Li3AuRe4O8F16 (space group Pmm2)
functional: hybrid DFT (HSE06)
theoretical band gap: 1.82 eV

LaBr2F (space group P63/mmc)
functional: r2SCAN+D3
E_f: -3.06 eV per atom